Calculated properties

We ran PBE0-D3(BJ) on r2SCAN+rVV10 geometries on one N2 molecule in non-crystalline SnO2 (at one cell's bottleneck, in a ring of 6 Sn and 6 O atoms, centred 1.32 Å from the nearest atom of the undisturbed glass, closest contact N to O 2.26 Å) (remark: not checked against measurements; a learned potential made the glass; bonds of the glass change; for the intact gas, which may also react with the glass; a lower path may be missing) and found that its energy barrier for permeation from the gas phase to the highest saddle point on the most favourable path through the glass is 5.34 eV and its diffusion barrier (highest point on the lowest-barrier path through the glass, relative to the lowest-energy site) is 3.07 eV. We ran r2SCAN on r2SCAN+rVV10 geometries on one Ar atom in non-crystalline MgSiO3 (at one cell's bottleneck, in a ring of 2 Mg, 4 Si and 6 O atoms, centred 1.75 Å from the nearest atom of the undisturbed glass, closest contact Ar to O 2.41 Å) (remark: not checked against measurements; a learned potential made the glass) and found that its energy barrier for permeation from the gas phase to the highest saddle point on the most favourable path through the glass is 3.67 eV and its diffusion barrier (highest point on the lowest-barrier path through the glass, relative to the lowest-energy site) is 2.70 eV. When one triplet O2 molecule in non-crystalline MgAl2O4 (at one cell's bottleneck, in a ring of 4 Al, 1 Mg and 5 O atoms, centred 1.93 Å from the nearest atom of the undisturbed glass, closest contact O to Al 2.22 Å) is calculated with r2SCAN on r2SCAN+rVV10 geometries (remark: not checked against measurements; a learned potential made the glass; bonds of the glass change; the search can miss sites where the gas takes an electron or reacts; for the intact gas, which may also react with the glass; the gas is partly an ion, which semilocal DFT favours; some of the gas's spin passes to the glass; one of the path's saddles is unconfirmed, so the barrier may be too low; a lower path may be missing), the energy barrier for permeation from the gas phase to the highest saddle point on the most favourable path through the glass is 4.51 eV and the diffusion barrier (highest point on the lowest-barrier path through the glass, relative to the lowest-energy site) is 3.02 eV. We ran PBE0-D3(BJ) on r2SCAN+rVV10 geometries on one He atom in amorphous La2Si2O7 (at one cell's bottleneck, in a ring of 2 La, 2 Si and 4 O atoms, centred 1.91 Å from the nearest atom of the undisturbed glass, closest contact He to O 2.24 Å) (remark: not checked against measurements; a learned potential made the glass) and found that its energy barrier for permeation from the gas phase to the highest saddle point on the most favourable path through the glass is 0.97 eV and its diffusion barrier (highest point on the lowest-barrier path through the glass, relative to the lowest-energy site) is 0.93 eV.